Within r2SCAN, rhombohedral Bi₂CoAlO₆ (R3) is found to have an electron band mass of 0.92 m₀. Sr2InTaO6 (P4/mmm) was studied in r2SCAN (remark: doubtful), where its electron band mass equals 0.47 m₀. orthorhombic Mg₃PSb (Pmm2) was studied in PBEsol (remark: doubtful: the gap is so narrow that the bands may be inverted), where its electron band mass equals 0.29 m₀. tetragonal TeMoO₆ (P4/mbm) was studied in PBEsol (remark: doubtful: the gap is so narrow that the bands may be inverted), where its electron band mass equals 0.18 m₀. rhombohedral Si₃Ge₃N₈ (R3) was studied in PBE, where its electron band mass equals 0.38 m₀. Within PBE, Zn2SSe (P3m1) (-1.5% biaxial strain in the (0001) plane) is found to have an electron band mass of 0.14 m₀. Within PBEsol, trigonal InBN₂ (P3m1) is found to have an electron band mass of 0.18 m₀. Within PBE, orthorhombic NaTa₃O₈ (Pmmn) (+2.4% strain applied along the [010] axis) is found to have an electron band mass of 1.06 m₀. trigonal Mg₃Zn₂CdS₃Se₃ (P31m) (+1.2% strain applied along the [0001] axis) was studied in PBEsol, where its electron band mass equals 0.15 m₀. Within PBE, cubic Pb₂SnTiO₆ (Fm3̄m) (-2.25% equibiaxial strain in (001), other strain components zero) is found to have an electron band mass of 0.26 m₀. Within PBE, trigonal Na₂PdC₂ (P3̄m1) (+2% equibiaxial strain in (0001), other strain components zero) is found to have an electron band mass of 0.24 m₀. Within GLLB-SC, monoclinic Sn₂Ge₂Se₃Te (Pm) is found to have an electron band mass of 0.36 m₀. Within PBE, orthorhombic Zn₃SeTe₂ (Imm2) is found to have an electron band mass of 0.08 m₀. A sheet of SnSSe (-1.2% uniaxial strain along a shortest lattice vector) was studied in PBEsol, where its electron band mass equals 0.33 m₀. Within PBEsol, orthorhombic GaVO₄ (Cmmm) (under 10 GPa pressure) is found to have an electron band mass of 0.75 m₀. Within LDA, monoclinic ZnSnN₂ (P2₁/c) (remark: doubtful: the gap is so narrow that the bands may be inverted) is found to have an electron band mass of 0.04 m₀. orthorhombic BaSrZr₂O₆ (Amm2) was studied in PBE, where its electron band mass equals 0.53 m₀. Within GLLB-SC, cubic perovskite BaTiO₃ (+1% strain applied along the [001] axis) is found to have an electron band mass of 0.74 m₀. In the lab, BaTiO3 (P4mm) shows an electron mass of 6.5 m_e (n-type). monoclinic K₂GeBr₆ (P2₁/c) was studied in PBE+D3(BJ), where its electron band mass equals 0.51 m₀. Within r2SCAN, hexagonal YAlO3 (P63/mmc) (-0.8% uniaxial strain along [1-100]) is found to have an electron band mass of 0.41 m₀. K2SnGeCl6 (Pm) (-0.75% biaxial strain in the (100) plane) was studied in r2SCAN, where its electron band mass equals 1.66 m₀. trigonal InGa₇Sb₈ (P3m1) was studied in LAK, where its electron band mass equals 0.13 m₀. Within PBE, SnGeSi2O8 (Immm) (+1.5% shear strain between [001] and [100]) is found to have an electron band mass of 0.27 m₀. tetragonal ScIn₂AlN₄ (P4̄2m) was studied in PBEsol, where its electron band mass equals 0.21 m₀.